DFT results

* tetragonal Ag2Gd [I4/mmm, No. 139]: HSEsol unit cell dimension a 3.727 angstrom, cell parameter along the c axis 9.210 angstrom [measured: a = 3.728, c = 9.296 Å (MoSi2 type, X-ray diffraction)]
* Be2C [Fm-3m]: PET-OMATPES (a learned potential that was trained on r2SCAN), at its own relaxed structure and not DFT's ΔHf -0.31 eV atom⁻¹ [measured: formation enthalpy -28 kcal/mol (298 K)]